Calculated properties

Q: What does r2SCAN+rVV10//rev-vdW-DF2 give for the reaction Cu(P(CH3)3)(acac)(g) + 3 Al(C2H5)3(g) → CuAl2(s) + Al(C2H5)2(acac)(g) + P(CH3)3(g) + 7 C2H4(g) + 7/2 H2(g) (acac: acetylacetonate) (remark: this method missed its lab check, putting depositions too far uphill)?
A: The electronic reaction energy ΔEr is 3.94 eV, the Gibbs free energy of reaction at 200 °C and 1 bar partial pressure of each gas is -2.08 eV, the Gibbs free energy of reaction at 300 °C and 1 bar partial pressure of each gas is -3.13 eV and the Gibbs free energy of reaction at 400 °C and 1 bar partial pressure of each gas is -4.16 eV.

Q: What does rev-vdW-DF2 give for the reaction Ru(Me-amd)2(CO)2(g) + 2 AlH3(N(CH3)3)(g) → Ru(s) + 2 AlH2(Me-amd)(g) + 2 N(CH3)3(g) + 2 CO(g) + H2(g) (Me-amd: N,N'-dimethylacetamidinate) (remark: this method missed its lab check, putting depositions too far uphill)?
A: The electronic reaction energy ΔEr is 0.61 eV, the Gibbs free energy of reaction at 200 °C and 1 bar partial pressure of each gas is -2.47 eV, the Gibbs free energy of reaction at 300 °C and 1 bar partial pressure of each gas is -3.04 eV and the Gibbs free energy of reaction at 400 °C and 1 bar partial pressure of each gas is -3.62 eV.

Task: estimate the RPBE//rev-vdW-DF2 result for the reaction TaBr5(g) + 7/3 [AlI3]2(g) + 7 H2(g) → Al3Ta(s) + 5/3 AlBr3(g) + 14 HI(g) (remark: this method missed its lab check, putting depositions too far uphill).
Answer: electronic reaction energy ΔEr 11.59 eV, Gibbs free energy of reaction at 200 °C and 1 bar partial pressure of each gas 7.26 eV, Gibbs free energy of reaction at 300 °C and 1 bar partial pressure of each gas 6.46 eV and Gibbs free energy of reaction at 400 °C and 1 bar partial pressure of each gas 5.69 eV

Task: estimate the RPBE//rev-vdW-DF2 result for the reaction Nb(N(CH3)2)5(g) + 19/2 SiH2Cl2(g) → NbSi2(s) + 4 SiHCl3(g) + 7/2 SiCl2(g) + 5 HCN(g) + 10 H2(g) + 5 CH4(g) (remark: this method missed its lab check, putting depositions too far uphill).
Answer: electronic reaction energy ΔEr 7.22 eV, Gibbs free energy of reaction at 200 °C and 1 bar partial pressure of each gas -5.48 eV, Gibbs free energy of reaction at 300 °C and 1 bar partial pressure of each gas -7.77 eV and Gibbs free energy of reaction at 400 °C and 1 bar partial pressure of each gas -10.06 eV

Task: estimate the optB88-vdW//rev-vdW-DF2 result for the reaction MoH2Cp2(g) + 10 HCOOH(g) → Mo(s) + 20 CO(g) + 16 H2(g) (remark: this method missed its lab check, putting depositions too far uphill).
Answer: electronic reaction energy ΔEr 21.80 eV, Gibbs free energy of reaction at 200 °C and 1 bar partial pressure of each gas 1.14 eV, Gibbs free energy of reaction at 300 °C and 1 bar partial pressure of each gas -2.33 eV and Gibbs free energy of reaction at 400 °C and 1 bar partial pressure of each gas -5.82 eV

Task: estimate the r2SCAN+rVV10//rev-vdW-DF2 result for the reaction Ni(PF3)4(g) + 1/2 [AlCl3]2(g) + 3/2 H2(g) → NiAl(s) + 4 PF3(g) + 3 HCl(g) (remark: this method missed its lab check, putting depositions too far uphill).
Answer: electronic reaction energy ΔEr 5.15 eV, Gibbs free energy of reaction at 200 °C and 1 bar partial pressure of each gas 1.91 eV, Gibbs free energy of reaction at 300 °C and 1 bar partial pressure of each gas 1.30 eV and Gibbs free energy of reaction at 400 °C and 1 bar partial pressure of each gas 0.69 eV

Task: estimate the rev-vdW-DF2 result for the reaction 2 Co(EtCp)2(g) + 1/2 Si2Cl6(g) → Co2Si(s) + 23/6 cyclo[C(CHCH3)CHCHCHCH](g) + 7/12 C2H4(g) + 3 HCl(g) (remark: this method missed its lab check, putting depositions too far uphill).
Answer: electronic reaction energy ΔEr 4.87 eV, Gibbs free energy of reaction at 200 °C and 1 bar partial pressure of each gas 0.67 eV, Gibbs free energy of reaction at 300 °C and 1 bar partial pressure of each gas -0.10 eV and Gibbs free energy of reaction at 400 °C and 1 bar partial pressure of each gas -0.86 eV

Q: What does RPBE//rev-vdW-DF2 give for the reaction 12/7 Ni2Si(s) + Ni(CH2CHCH2)2(g) → 1/7 Ni31Si12(s) + 7/2 C(s) + 5/2 CH4(g) (remark: this method missed its lab check, putting depositions too far uphill)?
A: The electronic reaction energy ΔEr is -3.46 eV, the Gibbs free energy of reaction at 200 °C and 1 bar partial pressure of each gas is -4.24 eV, the Gibbs free energy of reaction at 300 °C and 1 bar partial pressure of each gas is -4.39 eV and the Gibbs free energy of reaction at 400 °C and 1 bar partial pressure of each gas is -4.53 eV.

Task: estimate the r2SCAN+rVV10//rev-vdW-DF2 result for the reaction Ni(acac)2(g) + 2 SiH3N(CH3)2(g) → NiSi2(s) + 2 CH3C(O)CHCCH2(g) + 2 CH3NCH2(g) + 3 H2(g) + 2 H2O(g) (acac: acetylacetonate) (remark: this method missed its lab check, putting depositions too far uphill).
Answer: electronic reaction energy ΔEr 5.66 eV, Gibbs free energy of reaction at 200 °C and 1 bar partial pressure of each gas 0.83 eV, Gibbs free energy of reaction at 300 °C and 1 bar partial pressure of each gas -0.06 eV and Gibbs free energy of reaction at 400 °C and 1 bar partial pressure of each gas -0.95 eV

Task: estimate the r2SCAN+rVV10//rev-vdW-DF2 result for the reaction IrCp(CO)2(g) + 23/2 O3(g) → Ir(s) + 5 CO2(g) + 2 CO(g) + H2(g) + 23/2 O2(g) + 3/2 H2O(g) (remark: this method missed its lab check, putting depositions too far uphill).
Answer: electronic reaction energy ΔEr -43.18 eV, Gibbs free energy of reaction at 200 °C and 1 bar partial pressure of each gas -48.92 eV, Gibbs free energy of reaction at 300 °C and 1 bar partial pressure of each gas -50.11 eV and Gibbs free energy of reaction at 400 °C and 1 bar partial pressure of each gas -51.28 eV

Task: estimate the rev-vdW-DF2 result for the reaction 3 Mo(PF3)6(g) + 1/2 Si2H6(g) → Mo3Si(s) + 18 PF3(g) + 3/2 H2(g) (remark: this method missed its lab check, putting depositions too far uphill).
Answer: electronic reaction energy ΔEr 7.67 eV, Gibbs free energy of reaction at 200 °C and 1 bar partial pressure of each gas -6.00 eV, Gibbs free energy of reaction at 300 °C and 1 bar partial pressure of each gas -8.57 eV and Gibbs free energy of reaction at 400 °C and 1 bar partial pressure of each gas -11.09 eV

Q: What does RPBE//rev-vdW-DF2 give for the reaction 6 Al(C2H5)3(g) + Ru(CO)4(g) → RuAl6(s) + 9 C2H4(g) + 9 C2H6(g) + 4 CO(g) (remark: this method missed its lab check, putting depositions too far uphill)?
A: The electronic reaction energy ΔEr is -0.71 eV, the Gibbs free energy of reaction at 200 °C and 1 bar partial pressure of each gas is -10.12 eV, the Gibbs free energy of reaction at 300 °C and 1 bar partial pressure of each gas is -11.95 eV and the Gibbs free energy of reaction at 400 °C and 1 bar partial pressure of each gas is -13.73 eV.

Task: estimate the r2SCAN+rVV10//rev-vdW-DF2 result for the reaction MoOCl4(g) + 4 SiH3CH3(g) → MoSi2(s) + 2 SiCl2(g) + CO(g) + 15/2 H2(g) + 3 CH3(g) (remark: this method missed its lab check, putting depositions too far uphill).
Answer: electronic reaction energy ΔEr 8.09 eV, Gibbs free energy of reaction at 200 °C and 1 bar partial pressure of each gas 2.02 eV, Gibbs free energy of reaction at 300 °C and 1 bar partial pressure of each gas 0.95 eV and Gibbs free energy of reaction at 400 °C and 1 bar partial pressure of each gas -0.13 eV

Task: estimate the optB88-vdW//rev-vdW-DF2 result for the reaction PtSi(s) + Pt(CH3)3Cp(g) → Pt2Si(s) + 9/2 C(s) + 7/2 CH4(g) (remark: this method missed its lab check, putting depositions too far uphill).
Answer: electronic reaction energy ΔEr -5.72 eV, Gibbs free energy of reaction at 200 °C and 1 bar partial pressure of each gas -7.01 eV, Gibbs free energy of reaction at 300 °C and 1 bar partial pressure of each gas -7.25 eV and Gibbs free energy of reaction at 400 °C and 1 bar partial pressure of each gas -7.49 eV

Task: estimate the r2SCAN+rVV10//rev-vdW-DF2 result for TiI₄(g) + 4/3 Si₃H₈(g) → TiSi₂(s) + 2 SiI₂(g) + 16/3 H₂(g) (remark: this method missed its lab check, putting depositions too far uphill).
Answer: electronic reaction energy ΔEr 2.85 eV, Gibbs free energy of reaction at 200 °C and 1 bar partial pressure of each gas -0.10 eV, Gibbs free energy of reaction at 300 °C and 1 bar partial pressure of each gas -0.65 eV and Gibbs free energy of reaction at 400 °C and 1 bar partial pressure of each gas -1.20 eV

Q: What does r2SCAN+rVV10//rev-vdW-DF2 give for the reaction N2H4(g) → 2 H2(g) + N2(g) (remark: not checked against measurements)?
A: The electronic reaction energy ΔEr is -0.06 eV, the Gibbs free energy of reaction at 200 °C and 1 bar partial pressure of each gas is -1.73 eV, the Gibbs free energy of reaction at 300 °C and 1 bar partial pressure of each gas is -1.98 eV and the Gibbs free energy of reaction at 400 °C and 1 bar partial pressure of each gas is -2.23 eV.

Q: What does optB88-vdW//rev-vdW-DF2 give for the reaction 37/4 RhSi(s) + [RhCl(CO)2]2(g) → 9/4 Rh5Si3(s) + 2 SiO2(s) + 4 C(s) + 1/2 SiCl4(g) (remark: this method missed its lab check, putting depositions too far uphill)?
A: The electronic reaction energy ΔEr is -11.79 eV, the Gibbs free energy of reaction at 200 °C and 1 bar partial pressure of each gas is -10.62 eV, the Gibbs free energy of reaction at 300 °C and 1 bar partial pressure of each gas is -10.41 eV and the Gibbs free energy of reaction at 400 °C and 1 bar partial pressure of each gas is -10.18 eV.

Q: What does optB88-vdW//rev-vdW-DF2 give for the reaction 7 AlH3(N(CH3)3)(g) + TiCl4(g) → Al3Ti(s) + 4 AlH2Cl(g) + 7 N(CH3)3(g) + 13/2 H2(g) (remark: this method missed its lab check, putting depositions too far uphill)?
A: The electronic reaction energy ΔEr is 3.47 eV, the Gibbs free energy of reaction at 200 °C and 1 bar partial pressure of each gas is -3.05 eV, the Gibbs free energy of reaction at 300 °C and 1 bar partial pressure of each gas is -4.29 eV and the Gibbs free energy of reaction at 400 °C and 1 bar partial pressure of each gas is -5.52 eV.

Task: estimate the rev-vdW-DF2 result for the overall reaction RuCl₂(CO)₃(g) + 4 Al(CH₃)₃(g) = RuAl₂(s) + 2 Al(CH₃)₂Cl(g) + 3 CO(g) + 8 CH₃(g) (remark: this method missed its lab check, putting depositions too far uphill).
Answer: electronic reaction energy ΔEr 12.10 eV, Gibbs free energy of reaction at 200 °C and 1 bar partial pressure of each gas 6.20 eV, Gibbs free energy of reaction at 300 °C and 1 bar partial pressure of each gas 5.14 eV and Gibbs free energy of reaction at 400 °C and 1 bar partial pressure of each gas 4.10 eV

Task: estimate the rev-vdW-DF2 result for the reaction Rh(C2H4)2Cp(g) + 18 HCOOH(g) → Rh(s) + 27 CO(g) + 31/2 H2(g) + 9 H2O(g) (remark: this method missed its lab check, putting depositions too far uphill).
Answer: electronic reaction energy ΔEr 28.48 eV, Gibbs free energy of reaction at 200 °C and 1 bar partial pressure of each gas 2.02 eV, Gibbs free energy of reaction at 300 °C and 1 bar partial pressure of each gas -2.53 eV and Gibbs free energy of reaction at 400 °C and 1 bar partial pressure of each gas -7.09 eV

Task: estimate the rev-vdW-DF2 result for the reaction 4 RuSi(s) + [RuCl2(CO)3]2(g) → 3 SiO2(s) + 6 Ru(s) + 6 C(s) + SiCl4(g) (remark: this method missed its lab check, putting depositions too far uphill).
Answer: electronic reaction energy ΔEr -14.03 eV, Gibbs free energy of reaction at 200 °C and 1 bar partial pressure of each gas -12.64 eV, Gibbs free energy of reaction at 300 °C and 1 bar partial pressure of each gas -12.37 eV and Gibbs free energy of reaction at 400 °C and 1 bar partial pressure of each gas -12.09 eV

Q: What does RPBE//rev-vdW-DF2 give for the reaction IrCl(CO)3(g) → Ir(s) + 3/2 C(s) + 3/2 CO2(g) + 1/2 Cl2(g) (remark: this method missed its lab check, putting depositions too far uphill)?
A: The electronic reaction energy ΔEr is -0.26 eV, the Gibbs free energy of reaction at 200 °C and 1 bar partial pressure of each gas is -0.51 eV, the Gibbs free energy of reaction at 300 °C and 1 bar partial pressure of each gas is -0.56 eV and the Gibbs free energy of reaction at 400 °C and 1 bar partial pressure of each gas is -0.61 eV.

Q: What does r2SCAN+rVV10//rev-vdW-DF2 give for the reaction 1/2 Mo(s) + HI(g) → 1/2 MoI2(s) + 1/2 H2(g) (remark: not checked against measurements)?
A: The electronic reaction energy ΔEr is -1.01 eV, the Gibbs free energy of reaction at 200 °C and 1 bar partial pressure of each gas is -0.53 eV, the Gibbs free energy of reaction at 300 °C and 1 bar partial pressure of each gas is -0.44 eV and the Gibbs free energy of reaction at 400 °C and 1 bar partial pressure of each gas is -0.35 eV.

Q: What does optB88-vdW//rev-vdW-DF2 give for the reaction Co(acac)3(g) + Si2Cl6(g) + 15/2 H2(g) → CoSi2(s) + 2 CH2CO(g) + 5 C2H4(g) + CO(g) + 6 HCl(g) + 3 H2O(g) (acac: acetylacetonate) (remark: this method missed its lab check, putting depositions too far uphill)?
A: The electronic reaction energy ΔEr is 9.90 eV, the Gibbs free energy of reaction at 200 °C and 1 bar partial pressure of each gas is 3.46 eV, the Gibbs free energy of reaction at 300 °C and 1 bar partial pressure of each gas is 2.12 eV and the Gibbs free energy of reaction at 400 °C and 1 bar partial pressure of each gas is 0.81 eV.